First-principles data

MgIr2Si2 (space group P4/nmm, #129) by r2SCAN => ħω_p (intraband, unscreened) 4.54 eV, minimum principal-axis bare plasma energy ħω_p,min 3.14 eV, energy of the lowest-lying plasmon 22.18 eV, −Re(ε)/Im(ε) at a wavelength of 633 nm 0.14, solar absorptivity of the opaque material 41 %, luminous transmittance T_lum for a 10 nm thin film 22 %
Ag3TcBr2F6 (space group C2/m, #12) by r2SCAN => distance between the nearest technetium and fluorine atoms 1.90 Å, distance between the nearest silver and fluorine atoms 2.54 Å, distance between the nearest silver and bromine atoms 2.56 Å